DFT results

| Formula | Space group | Case | Theory | Remark | Vacuum work function [eV] |
|---|---|---|---|---|---|
| Mn<sub>2</sub>Rh<sub>6</sub>B(111) | Fm-3m | t<sub>film</sub> = 17.9 Å | HSE06 | - | 4.61 |
| GeSi6C | R3m | (11-20) surface, 5.5 Å film | LDA | - | 5.14 |
| Hf5In3 | P4/mmm | (110) surface, 4.3 Å film | HSE06 | - | 4.05 |
| AgNiO<sub>2</sub> | - | film with its surfaces parallel to the (100) planes, slab thickness of about 10 Å, indexed in the ordered cell, O atoms nearest the surface replaced with S | PBEsol | - | 5.27 |
| MoRuNi | - | (010) film, about 8 Å thick (on the ordered crystal's own axes), with Ir for the outermost Ni | LDA | - | 5.07 |
| Nb2MnPd | P4/mmm | (110) surface, 6.1 Å film | BLYP | - | 3.58 |
| TiAl(001) | I4<sub>1</sub>/amd | t<sub>film</sub> = 8.7 Å | r²SCAN | - | 4.14 |
| Ba<sub>2</sub>MoO<sub>4</sub>(001) | I4/mmm | t<sub>film</sub> = 20.2 Å | PBEsol | - | 1.03 |
| TaNi3 | P63/mmc | (0001) surface, 8.5 Å film | PBEsol | - | 5.00 |
| Ag<sub>2</sub>MoBr<sub>6</sub> | R-3 | free-standing 2D crystal, 2 ML | rVV10 | - | 6.16 |
| MgSc<sub>2</sub>Hf(10-10) | R-3m | t<sub>film</sub> = 9.2 Å | r²SCAN | - | 3.43 |
| Ag<sub>2</sub>TcI<sub>6</sub> | R-3 | free-standing 2D crystal, 1 layer thick | HSE06 | - | 5.99 |
| WZnAl2 | I-4m2 | (100) surface, 5.5 Å film | LDA | - | 4.67 |
| L12 TiRh<sub>3</sub>(111) | - | t<sub>film</sub> = 6.6 Å | r²SCAN+SOC | - | 4.85 |
| TiWP2 | P-3m1 | (11-20) surface, 11.2 Å film | r²SCAN+SOC | - | 4.42 |
| NiAl<sub>12</sub>(001) | Im-3 | t<sub>film</sub> = 3.7 Å | MGGAC | - | 4.06 |
| Ga2TeS | - | Si substituting for Ga (next to 1 Ga, 1 S and 2 Te) in a sheet, 1 in 16 | r²SCAN+SOC | doubtful | 3.60 |
| Ta<sub>3</sub>Mn(110) | P4/mmm | t<sub>film</sub> = 6.6 Å | r²SCAN | - | 4.67 |
| TiPd<sub>2</sub>Zn<sub>3</sub>(110) | P4mm | t<sub>film</sub> = 9.0 Å | LDA | doubtful | 4.43 |
| TiFeCuAl(110) | F-43m | t<sub>film</sub> = 4.1 Å | LDA | - | 4.28 |
| TaW<sub>3</sub>N<sub>4</sub>(11-20) | P-6m2 | t<sub>film</sub> = 5.7 Å | PBEsol | - | 4.56 |
| Au8Ag3 | C2/m | (100) surface, 8.8 Å film | PBEsol | - | 5.01 |
| BaIr(11-20) | P6<sub>3</sub>/mmc | t<sub>film</sub> = 7.9 Å | r²SCAN | - | 2.61 |
| CaNi<sub>4</sub>Sb<sub>2</sub>(100) | P4<sub>2</sub>/mnm | t<sub>film</sub> = 11.3 Å | rMS-RPBEl | - | 3.66 |